First-principles data

crystal; symmetry; case; theory; remark; result
(11-21)-oriented hexagonal Ge1 Li1 Sm1 surface; P-62m, #189; terminated by a half-occupied layer of Li over 2 Ge and, on the other side, terminated by a half-occupied layer of Li over Ge; DFT (r2SCAN); -; "mean surface energy 1.09 J/m²; mean tensile surface stress averaged over directions 0.2 N/m"
monoclinic B6 Ca2 O11; P2_1/c, #14; vanadium-for-calcium substitution; hybrid DFT (HSE06); -; "transition level above valence band (-2/-3) 6.97 eV; transition level below conduction band (-2/-3) 0.55 eV"
beta-HgS; F-43m, #216; single chromium impurity atom; r2SCAN+rVV10; it replaces Hg; "heat of solution at saturation 1.62 eV; change of volume -11.4 Å³ per solute atom; solute moment 3.2 μB"
diamond-cubic Ge; Fd-3m, #227; (F_i–F_i) defect complex; hybrid DFT (HSE06); shallow levels aren't counted; "highest stable charge 0 e; lowest stable charge -2 e"
CsDyCdTe3; Cmcm; (011) surface, ending in Cd over Te, from the bulk band edges; r2SCAN+rVV10; 4f levels left out; ionization energy 4.86 eV
monoclinic Hf1 O4 Zr1; Pc, #7; (La_Zr–Vac_O) defect complex, chemically ordered alloy; hybrid DFT (HSE06); -; "transition level above valence band (+2/+1) 0.44 eV; transition level below conduction band (+2/+1) 5.15 eV; transition level above valence band (+1/0) 3.93 eV; transition level below conduction band (+1/0) 1.65 eV; transition level above valence band (0/-1) 4.55 eV; transition level below conduction band (0/-1) 1.04 eV"
monoclinic Al14 Ca13; C2/m, #12; neutral Vac_Ca defect, 2a position, fractional coordinates 0, 0, 0, calcium-rich environment; DFT (r2SCAN); -; unrelaxed formation energy 1.51 eV
(10-10)-oriented hexagonal Ag1 La1 O2 surface; P6_3/mmc, #194; terminated by AgO2 over 2 La, from the bulk band edges; hybrid DFT (HSE06); -; ionization energy 6.09 eV
(100)-oriented orthorhombic B1 Co3 surface; Pnma, #62; terminated by Co over B; DFT (r2SCAN); -; work function 4.41 eV
orthorhombic O3 Se1 Zn1; Pnma, #62; Li_Zn defect, at the allowed chemical potentials that minimize its formation energy; r2SCAN with HSE06 band edges; further charges may be stable; "formation energy with Fermi level at valence band top (charge +1) 1.94 eV; formation energy with Fermi level at valence band top (charge 0) 1.35 eV; formation energy with Fermi level at valence band top (charge -1) 2.16 eV"
orthorhombic Cu1 S1 Sc1 Se2 Sr1; Cmcm, #63; Nd_Sr defect, at the allowed chemical potentials that minimize its formation energy; r2SCAN with HSE06 band edges; further charges may be stable; "formation energy with Fermi level at valence band top (charge +1) -0.58 eV; formation energy with Fermi level at valence band top (charge 0) 1.01 eV"
(100)-oriented alpha-TiAu surface; -; terminated by TiAu over TiAu; DFT (r2SCAN); -; work function 3.73 eV